B3LYP-D4/C-PCM predicts that the eighth transition state in the aqueous oxidation of the Si-Sn bond of SiF3-SnH3 (a cluster model of SiGeSn) by HO2⁻ (3 further explicit waters, etchant at 1 mol/L, multistep oxidation; at this point: Sn-O forms, Si-Sn breaks and O-O breaks) has a length of the Si–Sn bond to the leaving group of 2.745 Å and an imaginary frequency (absolute value) of 446 cm^-1.
B3LYP-D4/C-PCM gives the intermediate in the aqueous cleavage of the Si-Sn bond of SiH2(OH)-SnH3 (a cluster model of SiGeSn) by water (3 further explicit waters, in pure water, direct path with no adduct; at this point: with the bond broken and a new group on the center) a length of the Si–Sn bond to the leaving group of 4.503 Å.
B3LYP-D4/C-PCM predicts that the second saddle point along the reaction coordinate for Si–Sn cleavage by OH⁻ in water (SiGeSn modeled as a SiF3-SnH3 cluster) (3 further explicit waters, etchant at 1 mol/L, associative path; at this point: Si-Sn breaks) has a length of the Si–Sn bond to the leaving group of 3.203 Å and an imaginary frequency (absolute value) of 79 cm^-1.
B3LYP-D4/C-PCM predicts that intermediate 1 in the scission of the Si-Sn bond of SiGeSn (cluster model SiF3-SnH3) by the OH⁻ anion in an aqueous medium (3 further explicit waters, etchant at 1 mol/L, associative path; at this point: adduct) has a length of the Si–Sn bond to the leaving group of 2.590 Å, an internuclear separation R(Si–O) of the new bond of 1.671 Å and a bond angle between the newly attached and departing groups of 122 °.